{"formula": "orthorhombic GaLaOS2", "sg": "Pbcm", "xc": "DFT-r2SCAN", "Vzz(La) [×10²¹ V/m²]": -10.2, "asymmetry parameter of the electric field gradient at La": 0.31, "magnitude of the La quadrupole coupling constant [MHz]": 50.6, "frequency of the uppermost La NQR line [MHz]": 10.7, "Vzz(Ga) [×10²¹ V/m²]": -4.77, "asymmetry parameter of the electric field gradient at Ga": 0.99}
{"formula": "orthorhombic InCa2LiGe2", "sg": "Pnma", "xc": "DFT-r2SCAN", "Vzz(Li) [×10²¹ V/m²]": -0.018, "asymmetry parameter of the electric field gradient at Li": 0.80, "magnitude of the Li quadrupole coupling constant [MHz]": 0.018, "frequency of the uppermost Li NQR line [MHz]": 0.010, "Vzz(In) [×10²¹ V/m²]": 1.14, "asymmetry parameter of the electric field gradient at In": 0.66}
{"formula": "La2PdPtO6", "sg": "C2/m", "xc": "DFT-r2SCAN", "Vzz(La) [×10²¹ V/m²]": -16.1, "asymmetry parameter of the electric field gradient at La": 0.87, "magnitude of the La quadrupole coupling constant [MHz]": 80.2, "frequency of the uppermost La NQR line [MHz]": 15.8}
{"formula": "triclinic C28H28Cl2Sn2", "sg": "P-1", "xc": "r2SCAN+rVV10", "Vzz(Sn) [×10²¹ V/m²]": 42.6, "asymmetry parameter of the electric field gradient at Sn": 0.14, "Vzz(Cl) [×10²¹ V/m²]": 15.8, "asymmetry parameter of the electric field gradient at Cl": 0.02, "magnitude of the Cl quadrupole coupling constant [MHz]": 31.2, "frequency of the uppermost Cl NQR line [MHz]": 15.6}